First-principles data

- low-density non-crystalline InGaZnO4 (mass density 5.53 g/cm³), O atom (neighbours Zn at 1.98 Å (which has 4 O), In at 2.11 Å (6 O), In at 2.13 Å (6 O), Zn at 2.19 Å (5 O)), pristine structure from quench run 1: r2SCAN ΔSCF (remark: not checked against measurements; a learned potential made the glass) O 1s chemical shift in binding energy, referenced to the average of all O sites in the defect-free film -0.46 eV